With a collision-limit estimate on ωB97M(2)//PBE0-D3(BJ), we obtain for the gas-phase reaction Hf(CH2Ph)(NMe2)3 → Hf(NMe2)3 + CH2Ph (remark: not checked against measurements) a common logarithm of an upper bound on the high-pressure-limit rate constant in s⁻¹ at 200 °C of -14.3, a common logarithm of an upper bound on the high-pressure-limit rate constant in s⁻¹ at 300 °C of -8.2 and a common logarithm of an upper bound on the high-pressure-limit rate constant in s⁻¹ at 400 °C of -4.0.

With a collision-limit estimate on PBE0-D3(BJ), we obtain for the gas-phase reaction ZrCp2(OEt)2 → ZrCp2(OEt) + OEt (remark: not checked against measurements) a common logarithm of an upper bound on the high-pressure-limit rate constant in s⁻¹ at 200 °C of -20.0, a common logarithm of an upper bound on the high-pressure-limit rate constant in s⁻¹ at 300 °C of -12.8 and a common logarithm of an upper bound on the high-pressure-limit rate constant in s⁻¹ at 400 °C of -7.8.

With a collision-limit estimate on PBE0-D3(BJ), we obtain for the gas-phase reaction InMe3(NCMe) → InMe3 + MeCN (NCMe: acetonitrile) (remark: not checked against measurements) a common logarithm of an upper bound on the high-pressure-limit rate constant in s⁻¹ at 200 °C of 12.4.

With a collision-limit estimate on r2SCAN-D4//PBE0-D3(BJ), we obtain for the gas-phase reaction YCp2(NH2) → YCp2 + NH2 (remark: not checked against measurements) a common logarithm of an upper bound on the high-pressure-limit rate constant in s⁻¹ at 200 °C of -26.1, a common logarithm of an upper bound on the high-pressure-limit rate constant in s⁻¹ at 300 °C of -18.3 and a common logarithm of an upper bound on the high-pressure-limit rate constant in s⁻¹ at 400 °C of -12.9.